Relaxed structures from a DFT study of dicobalt hexacarbonyl tert-butylacetylene adsorbed on bare bixbyite In2O3(111)

They can include metastable forms and reference structures, such as a clean host or a free molecule. Learned potentials proposed many of the starting structures, and made any amorphous part.

A slab (C12Co2H10In48O78), relaxed in r2SCAN+rVV10 with the first 40 atoms held:
150
Lattice="14.3236 0 0 -7.1618 12.4046 0 0 0 32" pbc="T T F"
O -0.072 6.263 5
O 1.769 9.211 5
O -1.705 9.331 5
O 3.417 6.011 5.369
O -3.668 6.436 5.37
O 0.243 12.359 5.369
O 10.505 0.03 5.508
O 8.788 2.981 5.468
O 1.933 3.287 5.507
O 5.347 3.3 5.468
O 7.343 6.12 5.468
O 9.039 9.083 5.508
In -0.003 8.268 5.784
In 6.966 1.944 5.857
In 9.152 5.06 5.857
In 5.36 5.396 5.857
In -1.804 5.543 5.966
In 3.259 8.071 5.965
In -1.462 11.191 5.966
In 10.611 2.016 6.104
In 3.6 2.203 6.105
In 1.517 5.307 6.093
In 7.268 8.181 6.105
In -3.327 8.433 6.094
In 1.802 11.065 6.093
In 0.326 2.225 6.333
In -5.4 11.005 6.333
In 5.066 11.575 6.333
O 1.904 0.682 6.372
O 12.775 1.308 6.37
O 6.798 10.41 6.373
O 5.116 0.781 6.595
O 11.085 4.04 6.595
O 5.277 7.579 6.595
O -0.346 4.232 6.854
O 3.665 9.989 6.854
O -3.326 10.585 6.854
O 1.596 7.308 7.069
O -1.633 7.364 7.07
O 0.03 10.133 7.069
O 7.228 2.195 7.968
O 5.46 5.052 7.963
O 8.794 5.164 7.962
O 10.523 1.819 8.25
O 3.471 2.383 8.248
O 7.488 8.197 8.238
O 1.924 4.864 8.408
O -3.911 8.289 8.388
O 1.972 11.64 8.386
O 0.307 1.997 8.49
O -5.594 11.143 8.48
O 5.285 11.685 8.5
In 5.36 1.288 8.747
In 10.496 4.007 8.725
In 5.599 7.126 8.75
In 2.047 0.824 8.779
In 12.579 1.364 8.781
In 6.85 10.2 8.776
In 0.01 4.138 8.975
In 7.161 4.135 8.977
In -3.578 10.32 8.97
In 3.564 10.327 8.974
In 1.74 6.92 9.117
In -2.044 7.423 9.121
In 0.289 10.458 9.115
In 8.713 1.143 9.2
In 3.816 4.296 9.168
In 8.965 6.971 9.19
O -1.948 3.428 9.536
O 1.855 8.997 9.525
O -1.578 9.521 9.527
O -0.304 6.242 9.552
O 5.188 9.039 9.597
O -3.271 12.382 9.589
O 6.816 0.059 9.745
O 10.852 5.872 9.746
O 3.799 6.477 9.721
O 5.524 3.11 9.994
O 8.872 3.227 10.006
O 7.087 6.071 10.009
O 1.586 0.912 10.892
O 12.779 1.062 10.923
O 7.18 10.497 10.851
O -3.863 10.118 11.128
O 3.507 10.691 11.106
O 0.253 3.887 11.229
O 3.264 4.254 11.313
O 9.183 7.483 11.341
O 9.052 0.707 11.363
O 1.554 6.94 11.649
O -1.922 7.581 11.633
In -1.749 3.093 11.668
In -0.327 6.066 11.687
In 2.076 9.107 11.658
In -1.759 9.655 11.668
O 0.352 10.275 11.651
In 5.35 9.568 11.824
In -3.779 12.251 11.763
In 7.062 0.07 11.877
In 1.903 2.767 11.871
In 10.704 6.106 11.877
In 3.714 6.274 11.856
In 7.154 12.332 11.939
In 11.05 0.197 11.971
In 8.636 9.431 11.973
In 8.93 2.888 12.107
In 5.218 3.228 12.085
In 7.343 6.321 12.109
O 3.677 1.831 12.52
O 6.976 2.132 12.525
O -1.948 5.004 12.505
O 8.974 4.98 12.519
O 5.52 5.299 12.524
O 3.813 8.258 12.471
O -1.901 11.587 12.492
O 10.897 2.254 12.615
O 6.928 8.336 12.632
O 5.443 11.475 12.893
O -5.47 11.379 12.994
O 0.438 1.795 13.367
H 1.197 4.213 13.905
H 6.737 12.2 14.27
H 2.679 3.368 14.474
C 0.58 1.541 14.657
O -3.649 9.32 14.723
H -1.045 3.612 14.768
C 1.718 3.799 14.776
C -4.198 10.31 14.909
C 0.224 0.225 15.031
C 3.445 0.565 14.958
Co -5.088 11.816 14.962
O 4.376 1.146 15.275
O 5.354 9.515 15.302
H 1.929 4.643 15.435
C 0.848 2.774 15.515
C 6.135 10.272 15.629
C -0.561 3.382 15.719
H -1.204 2.706 16.283
H -0.464 4.312 16.284
Co 7.361 11.352 16.494
H 2.51 2.186 16.804
C -5.124 11.891 16.814
C 1.475 2.515 16.881
H 1.468 3.449 17.446
H 0.922 1.784 17.462
C 6.429 12.4 17.544
C 7.73 10.019 17.61
O -4.433 12.04 17.745
O 12.94 0.663 18.204
O 7.98 9.18 18.339

The free adsorbate (C12Co2H10O6), relaxed in r2SCAN+rVV10:
30
C12Co2H10O6
C -1.49 2.364 -0.661
C -0.092 1.848 -0.289
C 0.97 2.53 -1.153
C 0.188 2.14 1.199
C -0.064 0.373 -0.438
C -0.903 -0.664 -0.566
Co -0.686 -2.245 0.741
C -1.483 -1.254 1.988
O -2.044 -0.666 2.791
C -0.258 -3.705 1.615
O -0.004 -4.645 2.211
C -1.808 -3.139 -0.307
O -2.547 -3.693 -0.981
Co 1.014 -1.08 -0.676
C 2.59 -0.345 -0.813
O 3.631 0.122 -0.898
C 1.192 -1.721 1.058
O 1.967 -1.771 1.926
C 1.28 -2.564 -1.652
O 1.414 -3.496 -2.298
H -1.534 3.446 -0.517
H -2.254 1.901 -0.036
H -1.72 2.15 -1.706
H 0.834 2.284 -2.207
H 0.893 3.614 -1.04
H 1.974 2.232 -0.856
H -0.566 1.685 1.842
H 1.169 1.762 1.491
H 0.169 3.22 1.358
H -1.833 -0.685 -1.126
